Simulation summary

Q: What does DFT (r2SCAN) give for LaPt5 in P6/mmm?
A: The a-axis resistivity at room temperature is 31 μΩ cm and the c-axis resistivity at room temperature is 14 μΩ cm.

Q: What does DFT (r2SCAN) give for YPtSn in P-62m?
A: The a-axis resistivity at room temperature is 45 μΩ cm and the c-axis resistivity at room temperature is 18 μΩ cm.